{"compound": "alpha-aluminum fluoride", "method": "WC", "remark": "doubtful", "hole mass (harmonic mean over directions) [m_e]": 3.304}